Calculated properties

Crystal	Space group	Case	Functional	Result	observed
Ba2Cu3Ag	Imm2	-	DFT-r2SCAN	modulus of rigidity 18 GPa; Young's modulus of elasticity 47 GPa	-
Zr8B5AsN4	P-3m1	-	DFT-r2SCAN	total magnetic moment per atom 0.0 μB per atom	-
Pd1 Pt1 S4	P2$_{1}$/c	(001)-oriented surface	r²SCAN+rVV10	ionization potential (IP) 5.2 eV	-
Hf2Zr7N10	R-3m	(0001) surface	DFT-r2SCAN	surface energy γ 0.4 J/m²	-
C-type Sm$_{2}$O$_{3}$	-	-	DFT-r2SCAN	volumetric mass density 7.09 g/cm3; decomposition energy ΔE$_{d}$ (compound minus competing phases) -486 meV per atom	density = 7310 kg/m³, or 7.31 g/cm³ (cubic)
As6 Ga1 In5 Te6 Zn6	Pm	-	r²SCAN+rVV10	modulus of rigidity 28 GPa; Young's modulus of elasticity 71 GPa	-
Sr7Nb2O12	R32	-	DFT-r2SCAN	ΔH$_{f}$ -3.1 eV per atom	-
Ag1 Al1 Br4	I$\bar{4}$	-	r²SCAN+rVV10	ΔH$_{f}$ -1.0 eV per atom	-
F1 Fe1 O1	Cmmm	-	r²SCAN+U	volume 11 Å³ per atom	-
C1 La2 N2 O2	Cmce	-	DFT-r2SCAN	modulus of rigidity 42 GPa; Young's modulus of elasticity 111 GPa	-
Ag2 Ge1 S4 Sr1	Ama2	-	HSE06+D3	volume 21 Å³ per atom	-
Ba2CeNbN4	P4mm	-	DFT-r2SCAN	ΔH$_{f}$ -1.3 eV per atom	-
K1 Sc20 Se30	P2/m	-	DFT-r2SCAN	volume 27 Å³ per atom	-
Ge1 Mo1 O5	P4/n	-	DFT-r2SCAN	computed band-gap energy 3.0 eV	-
Al1 Co1 La1	C2/m	-	DFT-r2SCAN	bulk modulus 60 GPa	-
karrooite (MgTi$_{2}$O$_{5}$)	Cmcm	-	r²SCAN+U	volumetric mass density 3.64 g/cm3; decomposition energy ΔE$_{d}$ (compound minus competing phases) -1 meV per atom	density = 3.58 g/cm³